With r2SCAN+rVV10, we obtain for orthorhombic ordered ScSI0.5Cl0.5 [Pmm2] an average Bader volume of Sc of 10.2 Å^3, an average Bader volume of S of 28.9 Å^3, an average Bader volume of I of 46.7 Å^3 and an average Bader volume of Cl of 32.1 Å^3.
Calculations on triclinic C18H18ClFeN [P-1] with r2SCAN+rVV10 yield an average Bader volume of N of 10.7 Å^3, an average Bader volume of H of 6.3 Å^3, an average Bader volume of Fe of 10.2 Å^3, an average Bader volume of C of 10.2 Å^3 and an average Bader volume of Cl of 29.4 Å^3.
With r2SCAN meta-GGA, we obtain for monoclinic La2Ag2Zn3 [C2/m] an average Bader volume of La of 24.0 Å^3, an average Bader volume of Ag of 24.0 Å^3 and an average Bader volume of Zn of 19.0 Å^3.
With r2SCAN meta-GGA, we obtain for LiBiF6 [R-3] an average Bader volume of Li of 3.0 Å^3, an average Bader volume of Bi of 11.5 Å^3 and an average Bader volume of F of 15.2 Å^3.